{"formula": "single Co adatom on bare α-quartz SiO2(0001), closed by siloxane bridges", "xc": "transition-state theory on HSE06//r2SCAN+rVV10 with r2SCAN+rVV10's prefactor", "remark": "the same calculation in r2SCAN+rVV10 missed its lab check on barriers", "surface-diffusion hop rate per path, lowest-barrier direction, 25 °C [s⁻¹]": 8.8e+10}
{"formula": "gas-phase reaction Ge(OiPr)4 → GeH(OiPr)3 + Me2CO", "xc": "PBE0-D3(BJ)", "remark": "not checked against measurements", "one-step enthalpic barrier at 298 K [kJ/mol]": 231.5, "one-step entropy change on activation at 298 K and 1 bar [J/(mol K)]": -7}